At the DFT (r2SCAN) level, CsSbTe$_2$ (#160) (strained +1.2% in shear between [0001] and [11-20]) (remark: doubtful) shows a hole mass (harmonic mean over directions) of 1.397 m_e.

According to hybrid DFT (HSE06), chalcopyrite MgGeP$_2$ (under an applied pressure of 4.5 GPa) has a change in volume of -5.396 %.

According to SCAN+rVV10, Pb4ZnSeTe4 (I4/mmm) has a volume of 31.7 Å³ per atom.

At the DFT-PBEsol level, MgHg$_2$S$_3$ (#9) shows a volume of 24.4 Å³ per atom.

According to r2SCAN+rVV10, C10H10O2S2 (C2/c) (+1.5% biaxial strain in the (010) plane, other dimensions held) (remark: doubtful) has a hole mass (harmonic mean over directions) of 3.497 m_e.

At the vdW-DF2 level, Sr$_2$LuFeO$_6$ (#225) shows a bulk modulus of 135 GPa.

According to DFT (r2SCAN), AuZnAs (#216) has a density of states within about 0.4 eV of the Fermi level of 0.276 states/eV per atom.

At the WC level, AuGeSb (F-43m) (+3% uniaxial strain along [110]) shows a calculated band gap of 0.00 eV.